Task: estimate the DD-PBE0 result for interstitial O in amorphous InGaZnO4 (cooled at 3 K/ps) (at a site where it rests at charge 0 as a peroxide ion, with O bonded to Ga at 2.04 Å, Zn at 2.13 Å, In at 2.27 Å, and O bonded to In at 2.16 Å, In at 2.20 Å) (remark: a learned potential made the glass; not checked against measurements, and a related check on crystals missed; a single hole may be bound too weakly; one site in one model; includes a lasting rearrangement of the glass).
Answer: trap depth E_c − E_t (0/-) 0.51 eV and acceptor ionization energy (0/-) 2.92 eV

Task: estimate the transition-state theory on rev-vdW-DF2//r²SCAN+rVV10 result for Mo(C6H6)2 adsorbed on a full inhibitor layer of acetic acid (bound by AcOH + NH2* → C2H3O2* + NH3; 4.3 per nm²), less one molecule per cell, on NH2/NH-terminated amorphous Si3N4 (4.3 NH2/nm², 4.3 NH/nm²) (1.16 nm² cell, gas at 10 Pa) (remark: not checked against measurements; a structure isn't fully relaxed; one patch of a glass that a learned potential made; the slab has a lower form; with estimated vibrations).
Answer: log10 of the equilibrium site occupancy (fraction of sites) by the intact molecule at 250 °C, neglecting reactions -6.4

Task: estimate the r²SCAN-D4/SMD//B3LYP-D4 result for the HF-aided reaction of Si(NHSiH3)2(OH)-NHSiH3 (SiN cluster model) with liquid water to break the Si-N bond (3 further explicit waters, etchant at 1 mol/L, associative path) (remark: this method missed its lab check).
Answer: Gibbs free energy of association of the separated reactants into the reactant complex at 25 °C 15.5 kJ mol⁻¹, relative Gibbs energy of TS1 (Si-O formation, 25 °C, separated reactants taken as zero) 60.5 kJ mol⁻¹, G(adduct intermediate) − G(separated reactants) at 25 °C 43.6 kJ mol⁻¹ and relative Gibbs energy of the post-reaction complex (25 °C, separated reactants as zero) -31.4 kJ mol⁻¹

Task: estimate the r²SCAN-D4//ωB97X-D3(BJ) result for dissociative electron capture by gaseous MoF3(NH2) to give MoF2(NH2) + F⁻ (remark: not checked against measurements).
Answer: 0 K thermochemical limit for the reaction 1.46 eV

Q: What does rev-vdW-DF2//r²SCAN+rVV10 give for tricarbonyl(1,3-cyclohexadiene)ruthenium adsorbed on a full inhibitor layer of acetic acid (bound by AcOH → C2H3O2* + ½ H2; 7.6 per nm²), less one molecule per cell, on bare (0001) face of ruthenium (1.57 nm² cell) (remark: not checked against measurements)?
A: The energy of molecular adsorption, with negative values meaning bound is -0.36 eV.

Q: What does scalar-relativistic Hartree-Fock give for a single gas-phase pair of neutral H and As atoms (lowest electronic state found, relative to the separate atoms) (remark: not checked against measurements)?
A: The V(r = 0.25 Å) is 431.2 eV, the V(r = 0.3 Å) is 281.4 eV, the V(r = 0.35 Å) is 193.5 eV, the V(r = 0.4 Å) is 139.2 eV, the V(r = 0.45 Å) is 103.6 eV and the V(r = 0.5 Å) is 78.90 eV.

Task: estimate the HSE06 + Boltzmann transport with a constant mean free path result for AgMo6Te6 (C2/m, no. 12) (r2SCAN structure, axes b < c < a) (remark: the same calculation in r2SCAN missed its lab check; without dispersion, so weakly bound layers or chains may lie too far apart; the mean Hall coefficient's sign depends on the scattering that is assumed; so anisotropic that a polycrystal's value can lie far from the mean).
Answer: effective carrier density derived from the magnitude of the averaged Hall coefficient at 295 K 0.511 ×10²² cm⁻³ and Hall-effect mobility at 295 K per nm of carrier mean free path 1.63 cm²/(V s)

Q: What does PBE0-D3(BJ)//ωB97X-D3(BJ) give for the gas-phase ligand exchange CoCp(CO)2 + AlH3 → CoH(CO)2 + AlH2Cp (remark: not checked against measurements)?
A: The ΔH_rxn at 298 K is 115.2 kJ mol⁻¹.

Task: estimate the DFT (PBEsol) result for the Ruddlesden-Popper form of Sr5Ti4O13 ((001) film at +1% biaxial strain, space group Cmc21, the ideal Ruddlesden-Popper cell's axes a ≤ b, single domain at 0 K and fixed strain) (remark: the same calculation in r2SCAN+rVV10 missed its lab check; functionals disagree on how polar it is; the cell is polar, so this may be a frozen ferroelectric's response; its symmetry isn't settled).
Answer: ⟨ε_s⟩ 131, static k value in the film thickness direction 44.6, total (electronic + ionic) dielectric constant along a 174, total (electronic + ionic) dielectric constant along b 174 and static dielectric constant along c 44.6

Task: estimate the DFT (r2SCAN) result for substitutional Al on an Ga site with added F near the amorphous Al2O3/amorphous InGaZnO4 interface (0.4 Å into the amorphous InGaZnO4 from interface 1) (remark: one site in one model; a metastable level in HSE06; the glass itself may hold the carrier; includes a wider rearrangement of the stack; the same calculation in HSE06 missed its lab check).
Answer: (+1/0) charge transition level above the VBM of amorphous InGaZnO4 1.00 eV and (0/-1) charge transition level above the VBM of amorphous InGaZnO4 0.18 eV

Q: What does rev-vdW-DF2 give for atomic H adsorbed on Ni/Si-terminated NiSi(111) precovered with 1.9 (Cp) per nm² (1.54 nm² cell)?
A: The net atoms-in-molecules (AIM) charge of the adsorbate is -0.64 e, the work function shift upon adsorption is 0.14 eV and the upper end of the adsorbate's harmonic vibrational spectrum is 1991 cm-1.

Task: estimate the LAK on r²SCAN geometries result for a Ga atom (bonded to 4 O at 1.82 to 1.89 Å) (the 2nd highest in coupling of 3 such) in a-Ga-Zn-O (cation ratio Ga:Zn = 1:1) (defect-free, quenched sample 1) (remark: such values missed their lab check; a learned potential made the glass).
Answer: ⁷¹Ga NMR quadrupolar coupling parameter C_Q -15.3 MHz

Task: estimate the LAK on r²SCAN geometries result for an O atom (bonded to 1 In and 2 Ga; 3.51 Å from the defect) at interstitial H (charge +1; as a hydroxyl; nearest metals Ga at 2.5 Å, In at 2.6 Å, Zn at 2.7 Å, Ga at 2.9 Å and Ga at 3.3 Å) in amorphous oxide with a metal composition of In:Ga:Zn = 1:3:2 (remark: such values missed their lab check; a learned potential made the glass).
Answer: ¹⁷O QCC (C_Q) 5.10 MHz

Task: estimate the r²SCAN+rVV10//rev-vdW-DF2 result for the ligand dissociation step Al(C2H5)(acac)(ad) → Al(C2H5)(ad) + acac(ad) on the Al/Sc-terminated (111) face of Al3Sc (acac: acetylacetonate) (remark: the same calculation in rev-vdW-DF2 missed its lab check; the saddle has no imaginary mode on a rigid slab).
Answer: E_TS − E_IS, with the adsorbed reactant as initial state 0.56 eV

Task: estimate the PBEsol (partly with r²SCAN force constants) + T-matrix and Boltzmann transport result for interstitial Fe in alpha-Al2O3 (R-3c) (charge +2, no free-carrier scattering, 1e20 defects/cm³) (remark: the same calculation in r2SCAN missed its lab check on dopants that give free carriers; the defect's scattering is probably a little low).
Answer: average phonon-defect scattering rate at 2 THz 1.3 ns⁻¹, average phonon-defect scattering rate at 3 THz 6.8 ns⁻¹, average phonon-defect scattering rate at 4 THz 24 ns⁻¹, average phonon-defect scattering rate at 6 THz 170 ns⁻¹, average phonon-defect scattering rate at 8 THz 180 ns⁻¹ and average phonon-defect scattering rate at 12 THz 190 ns⁻¹

Q: What does r²SCAN ΔSCF on r²SCAN+rVV10 geometries give for a surface Si atom (bonded to 3 Co and 3 Si, and to S of the adsorbate; level with the adsorbate-free surface's top heavy atom) beside reacted H2S (split into SH (on Co and Si) and H (on Co)) on adsorbate-free (111) surface of CoSi2 with Si/Co/Si as its top three atomic layers (coverage 0.91 per nm²) (remark: its lab check passed, but had no case like this; other products may be lower)?
A: The E_B(Si 2p3/2) (E_F = 0, calibrated to one experimental line) is 99.39 eV, the Si 2p3/2 binding energy shift relative to the substrate peak is 0.00 eV, the initial-state contribution to the substrate-referenced silicon 2p3/2 binding-energy shift is 0.06 eV and the Si 2p3/2 XPS shift due to final-state effects, measured from the substrate's own peak is -0.06 eV.

Q: What does rev-vdW-DF2//r²SCAN+rVV10 give for HfI4 adsorbed on a full inhibitor layer of butylphosphonic acid (bound by BuPO3H2 + OH* → PC4H10O3* + H2O; 3.4 per nm²) on amorphous SiO2 with 4.1 OH/nm² (1.45 nm² cell) (remark: not checked against measurements; one patch of a glass that a learned potential made; the slab has a lower form)?
A: The energy of molecular adsorption, with negative values meaning bound is -1.22 eV.

Task: estimate the RPBE//rev-vdW-DF2 result for MoO2Br2 on Br-precovered Mo(110) (5.3 Br/nm²) (1.12 nm² cell) (remark: the same calculation in rev-vdW-DF2 missed its lab check on clean surfaces; the layer rearranges into a higher form than its reference, and a lower one may exist; it may split as it lands).
Answer: E_ads − E_ads(clean surface), positive if weaker 2.42 eV

Q: What does ωB97M-V//ωB97X-D3(BJ) give for the gas-phase dissociative ionization e⁻ + MgH(NMe2) → Mg(NMe2) + H⁺ + 2 e⁻ (remark: not checked against measurements)?
A: The 0 K thermochemical limit for the reaction is 16.53 eV.

Task: estimate the LAK on r²SCAN geometries result for an In atom (bonded to 6 O; 2.92 Å from the defect) at interstitial H (charge -1; as a hydroxyl; nearest metals In at 2.5 Å, In at 2.7 Å, Zn at 2.8 Å, Zn at 2.8 Å and In at 2.9 Å) in amorphous In-Ga-Zn oxide (In:Ga:Zn = 2:1:1) (remark: such values missed their lab check, which had only other elements; a learned potential made the glass; the structure isn't a minimum in HSE06; metals trap two of the electrons, and in HSE06 such forms are almost never as stable as charge +1; includes a lasting rearrangement of the glass; the sign means little, as η is near 1).
Answer: C_Q(¹¹⁵In) 89 MHz

Q: What does HISS give for O_i defect in amorphous In-Zn oxide, cation ratio In:Zn = 2:1 (at a site where it rests at charge 0 as a peroxide ion, with O bonded to In at 2.26 Å, In at 2.31 Å, In at 2.34 Å, and O bonded to In at 2.22 Å, In at 2.33 Å, Zn at 2.47 Å) (remark: a learned potential made the glass; not checked against measurements, and a related check on crystals missed; one site in one model)?
A: The trap depth E_c − E_t (0/2-) is 1.07 eV and the trap level E_t − E_v (0/2-) is 1.79 eV.

Q: What does PBE0-D3(BJ)//ωB97X-D3(BJ) give for the gas-phase ion-pair formation e⁻ + BH2Et → BH2⁻ + C2H5⁺ + e⁻ (remark: not checked against measurements; a ground state's spin is unsure)?
A: The 0 K thermochemical limit for the reaction is 12.00 eV.

Task: estimate the RPBE//r²SCAN+rVV10 result for the reaction O(g) → O(surface) on Si0.5Ge0.5(100)-(2×1), with one Cl on each dimer atom, after adsorbing 0.8 O per nm² (1.23 nm² cell) (remark: r2SCAN+rVV10 missed its lab check on metals; a rebuilt layer, which a real surface needn't reach; one random arrangement of the alloy).
Answer: mean energy of reaction for building up this coverage from zero -5.89 eV

Task: estimate the PBE0-D3(BJ)//ωB97X-D3(BJ) result for F atom loss from gaseous TiF4(PH3) to form TiF3(PH3) (remark: not checked against measurements).
Answer: dissociation energy at 0 K 5.34 eV

Task: estimate the DFT (r2SCAN) result for a regular Hf-O bond near the interface of HfO2/nitrided SiO2 on Si(001) (1.1 Å into the amorphous SiO2 from interface 2, the first interface of SiO2 with HfO2, total charge 0, reaction: Hf-O + H2 → Hf-H + H-O) (remark: one path at one site in one model; the bonds that change differ from those named; an end point may not be fully relaxed; not checked against measurements).
Answer: activation energy of the forward reaction 2.50 eV, reverse reaction barrier 0.77 eV and energy change of the reaction (products minus reactants) 1.73 eV

Task: estimate the ωB97X-D3(BJ) result for the gas-phase ligand exchange Ru(CH3)Cp(CO)2 + AlH3 → RuHCp(CO)2 + AlH2(CH3).
Answer: activation entropy at 298 K and 1 bar relative to the separated reactants on the singlet surface -151.4 J/(mol K) and change in zero-point energy on going from the free reactants to the singlet transition state 4.3 kJ mol⁻¹

Task: estimate the B2GP-PLYP-D3(BJ)//ωB97X-D3(BJ) result for dissociative electron capture by gaseous WF3Cl3 to give WF2Cl3 + F⁻ (remark: not checked against measurements).
Answer: 0 K thermochemical limit for the reaction 0.81 eV

Task: estimate the rev-vdW-DF2 result for the reaction Rh(acac)(CO)2* → Rh(acac)(CO)* + CO* on Rh(111) precovered with 5.1 O per nm² (1.57 nm² cell, acac: acetylacetonate).
Answer: Rh-C bond length in the transition state (breaking bond) 2.82 Å, abs(ν_imag) at the TS, rigid slab 195 cm-1, Bader charge on the adsorbate in the transition state (net) -0.01 e and E_ZPE(TS) − E_ZPE(IS) -0.02 eV

Q: What does PBEsol (partly with r²SCAN force constants) + T-matrix and Boltzmann transport give for boron substituting for zirconium (B_Zr) in monoclinic ZrO2 (charge -1, B relaxed off the site, like an interstitial beside a vacancy, no free-carrier scattering, 1e20 defects/cm³, 300 K, relaxation-time approximation) (remark: the same calculation in r2SCAN missed its lab check on dopants that give free carriers; the defect's scattering is probably a little low; the host's anharmonic force constants fit less well than usual)?
A: The frequency at which the cumulative κ_L reaches 50% of its total is 2.6 THz and the phonon mean free path (MFP) at which cumulative κ reaches 50% of the total is 20 nm.

Task: estimate the ωB97M(2)//PBE0-D3(BJ) result for the gas-phase reaction Ga(NMe2) → Ga + NMe2 (remark: not checked against measurements).
Answer: enthalpy of bond dissociation at 298 K 310.4 kJ mol⁻¹

Task: estimate the r²SCAN+rVV10//rev-vdW-DF2 result for the elementary step CH3NH* → CH3N* + H* on the Al-terminated (110) surface of γ-TiAl (remark: the same calculation in rev-vdW-DF2 missed its lab check; the slab's lower magnetic state isn't used).
Answer: E_TS − E_IS, with the adsorbed reactant as initial state 0.87 eV

Q: What does rev-vdW-DF2//r²SCAN+rVV10 give for the reaction OH(surface) + HF(g) → F(surface) + H2O(g) on AlN(10-10), with one OH on each top Al and one H on each top N, after replacing 6.5 OH per nm² by F (0.93 nm² cell) (remark: not checked against measurements; the starting surface has a lower form)?
A: The mean energy of reaction for building up this coverage from zero is -0.43 eV and the average ΔE of reaction over the coverage range from 4.3 per nm² to the present coverage is -0.44 eV.